First-principles data

r2SCAN predicts that CaSb2Te4 (R-3m, No. 166) has a crystallographic density Dx of 5.52 g/cc, a formation energy ΔEcp relative to the most competing phases of 40 meV/atom and a cohesive energy per atom of 2.92 eV per atom.
r2SCAN gives CaAlB3O7 (Cmme) a crystallographic density Dx of 3.45 g/cc, a formation energy ΔEcp relative to the most competing phases of -5 meV/atom and a cohesive energy per atom of 6.63 eV per atom. In the lab, it shows a density of 3.37 g/cm³ (johachidolite).
r2SCAN predicts that Sb3Te2 (P-3m1, No. 164) has a crystallographic density Dx of 6.19 g/cc, a formation energy ΔEcp relative to the most competing phases of 6 meV/atom, a cohesive energy per atom of 2.51 eV per atom and a density of states at the Fermi level of 0.03 per eV per atom.
r2SCAN predicts that YGa2 (P6/mmm, No. 191) has a crystallographic density Dx of 6.07 g/cc, a formation energy ΔEcp relative to the most competing phases of -63 meV/atom, a cohesive energy per atom of 4.04 eV per atom and a density of states at the Fermi level of 0.36 per eV per atom.
r2SCAN predicts that Sr2Zn2As3 (C2/m, No. 12) has a crystallographic density Dx of 5.25 g/cc, a formation energy ΔEcp relative to the most competing phases of -2 meV/atom and a cohesive energy per atom of 3.12 eV per atom.
r2SCAN gives Ta4ReAs4 (I4/m, No. 87) a crystallographic density Dx of 12.40 g/cc, a formation energy ΔEcp relative to the most competing phases of 50 meV/atom, a cohesive energy per atom of 6.17 eV per atom and a density of states at the Fermi level of 0.51 per eV per atom.
r2SCAN gives gamma-Ti3O5 a crystallographic density Dx of 4.35 g/cc, a formation energy ΔEcp relative to the most competing phases of 7 meV/atom and a density of states at the Fermi level of 0.47 per eV per atom. Measurements on it find a density of 4.35 g/cm³ (γ, monoclinic, X-ray density).
r²SCAN+rVV10 gives ordered AgInSe1.5S0.5 (C2, No. 5) a crystallographic density Dx of 5.61 g/cc, a formation energy ΔEcp relative to the most competing phases of 2 meV/atom and a cohesive energy per atom of 3.36 eV per atom.
r²SCAN+rVV10 gives Ruddlesden-Popper Ca3Ti2O7 a crystallographic density Dx of 3.84 g/cc, a formation energy ΔEcp relative to the most competing phases of 12 meV/atom and a cohesive energy per atom of 6.50 eV per atom. As measured, Ca3Ti2O7 (Cmc21) has a density of 3.75 g/cm³ (annealed at 1200 C).
LDA gives α-V2C a crystallographic density Dx of 6.08 g/cc, a formation energy ΔEcp relative to the most competing phases of -28 meV/atom and a density of states at the Fermi level of 0.52 per eV per atom. In the lab, V2C (phase not stated) shows a density of 5.665 g/cm³ (X-ray).
r2SCAN predicts that Nd3GaO6 (Cmc2_1, No. 36) has a crystallographic density Dx of 6.65 g/cc and a formation energy ΔEcp relative to the most competing phases of -20 meV/atom.
r2SCAN predicts that AuPN2 (Fdd2, No. 43) has a crystallographic density Dx of 9.41 g/cc and a cohesive energy per atom of 3.95 eV per atom.